Simulation summary

Calculations on manganese beryllium boride (MnBeB$_{3}$) [P2/m, monoclinic] with r²SCAN yield a modulus of elasticity in shear of 200 GPa and a Young's modulus (Y) of 468 GPa.
With r²SCAN, we obtain for the (11-21) surface of CrSi2-type WAl2 [P6222] (remark: perhaps lowered by a distortion) a surface energy of 1.65 J m-2.
Calculations on AgAuBr2 [C2/m] with HSEsol yield a magnetization M of 0.00 μ_B/atom.
Calculations on BeCr2S4 [Fd-3m] (double counting: following, kelvin: 600) with r²SCAN+DMFT at 600 K, paramagnetic yield a computed paramagnetic-phase band gap from dynamical mean-field theory of 1.5 eV, a maximum persistent local moment μ$_{loc}$ (one Cartesian component, paramagnetic DMFT) of 3.02 μ_B and a largest DMFT instantaneous local moment m$_{inst}$ along the spin quantisation axis of 3.23 μ_B.
With PBEsol, we obtain for zirconium nitride (Zr$_{2}$N) [P4$_{2}$/mnm, tetragonal] a bulk modulus of 188 GPa.
With r²SCAN, we obtain for Be$_{2}$Gd$_{2}$MgO$_{10}$Si$_{2}$ [P2$_{1}$/c, monoclinic] a bulk modulus of 161 GPa.
With r²SCAN+U, we obtain for cadmium manganese oxide (Cd$_{3}$MnO$_{4}$) [Cmmm, orthorhombic] a volumetric mass density of 7.55 g/cm³, an E$_{hull}$ (compound itself excluded from the hull) of 19 meV per atom and a DOS at E$_{F}$ of 0.03 per eV per atom.
With r²SCAN, we obtain for Ag2Pd3O9 [Immm] a volumetric mass density of 7.01 g/cm³, an E$_{hull}$ (compound itself excluded from the hull) of 173 meV per atom, a cohesive energy of 3.32 eV per atom and a DOS at E$_{F}$ of 0.25 per eV per atom.
Calculations on K8Bi3Ta5O24 [R3] with HSE06 yield an enthalpy of formation of -2.09 eV per atom.
Calculations on manganese rhodium oxide (MnRh$_{2}$O$_{4}$) [Fd-3m, cubic] (temperature: 300) with Boltzmann equation in PET-OMat, on a structure that the potential relaxed and DFT didn't yield an isotropic average of the lattice thermal conductivity κ$_{l}$ at 300 K from MLP-based BTE calculations of 32.35 W/m-K, a lattice thermal conductivity along the most conductive direction at 300 K from the Boltzmann transport equation with a machine-learned potential of 32.35 W/m-K, a lowest directional lattice thermal conductivity at 300 K from the Boltzmann transport equation with a machine-learning interatomic potential of 32.35 W/m-K, a ratio of κ$_{L}$ along the most conductive direction to that along the least conductive at 300 K (Boltzmann transport, ML interatomic potential) of 1.00, a mean phonon thermal conductivity κ$_{ph}$ at 300 K for isotopically pure material (Boltzmann transport, machine-learned force field) of 32.39 W/m-K and an average phonon linewidth as a percentage of frequency at 300 K from a BTE calculation with a machine learning potential (MLP) of 0.37 %.
Calculations on F$_{6}$NO$_{2}$Sb [Cmmm, orthorhombic] with rev-vdW-DF2 yield a V/N of 14.1 Å³/atom.
With r²SCAN+rVV10, we obtain for HgI$_{3}$SbZn$_{2}$ [Pmm2, orthorhombic] a lowest hole effective mass in any crystal direction of 0.13 m₀, a hole effective mass in the heaviest direction of 42.56 m₀, a DOS effective mass m$_{d}$* for holes of 1.34 m₀, an energy separation to the next band at the valence band maximum of 1.47 eV, a smallest separation ΔE$_{min}$ to the next band for near-edge hole states of 0.81 eV and an abs(E$_{v}$↑ − E$_{v}$↓) of 0.00 eV.
With DD-r²SCANH with spin-orbit coupling, we obtain for Be$_{2}$GeS$_{4}$ [Pmn2$_{1}$, orthorhombic] a computed E$_{gap}$ of 3.65 eV.
With r²SCAN, we obtain for the (11-20) surface of scandium gallium sulfide (ScGa$_{3}$S$_{6}$) [P3$_{1}$, trigonal] a surface energy of 0.49 J m-2.
Calculations on Zr2Rh2GeTe [P-4m2] (gap: HSE06, wavelength: 365, period: 100, width: 30, height: 150) with PBEsol with the gap of HSE06, with independent particles yield a Re(ñ) of the film at 365 nm of 3.91 and a 365 nm k value of the film of 3.13.
With LDA, we obtain for Ge$_{3}$Lu$_{2}$O$_{9}$ [P2$_{1}$3, cubic] (compare: mixture) a V$_{0}$ (LDA) of 14.66 Å³/atom and a formation energy in the local density approximation of -2.621 eV per atom.
Calculations on LiBa4Ge2ON5 [P1] with r²SCAN yield an enthalpy of formation of -0.98 eV per atom.
Calculations on rhombohedral perovskite CuLaO$_{3}$ with Meep, on r²SCAN+U with the gap of HSE06 yield a WGP ER (λ = 365 nm) of 19.6 dB and a WGP transmittance at 365 nm of 63 %.
Calculations on the (10-10) surface of Ba$_{6}$N$_{2}$Se$_{3}$ [R-3c, rhombohedral] with r²SCAN yield a surface energy of 0.59 J m-2.
Calculations on F$_{3}$Nb$_{2}$O$_{3}$ [F-43m, cubic] with r²SCAN yield a root-mean-square band velocity at E$_{F}$ of 0.86 10⁵ m/s.
Calculations on Ca3Pr5Zn4 [P4/mmm] with r²SCAN yield a volumetric mass density of 4.89 g/cm³, an E$_{hull}$ (compound itself excluded from the hull) of 5 meV per atom and a DOS at E$_{F}$ of 0.66 per eV per atom.
Calculations on tin arsenide (Sn$_{2}$As) [P-3m1, trigonal] with r²SCAN+rVV10 yield a volumetric mass density of 6.80 g/cm³, an E$_{hull}$ (compound itself excluded from the hull) of 75 meV per atom, a cohesive energy of 3.32 eV per atom and a DOS at E$_{F}$ of 0.46 per eV per atom.
Calculations on ClCs$_{6}$S [C2/m, monoclinic] with vdW-DF3-opt2 yield a magnetization M of 0.00 μ_B/atom.
With r²SCAN, we obtain for the La-Ag-Zn compound LaAg$_{8}$Zn$_{4}$ [I4/mmm, tetragonal] an enthalpy of formation of -0.16 eV per atom.